At the r²SCAN+rVV10 level, the reaction CoCp(CO)2 → Co(CO)2* + C5H5* (CoCp(CO)2 = dicarbonyl(cyclopentadienyl)cobalt) on clean (100)-oriented TiN surface (1.16 nm² of surface per supercell) (remark: the saddle may be that of another motion) shows a Bader atomic charge of the Ti atom taking part in the reaction, at the transition state of 1.87 e, a Bader atomic charge of the N atom taking part in the reaction, at the transition state of -1.71 e and a Bader atomic charge of the Co atom taking part in the reaction, at the transition state of 0.34 e.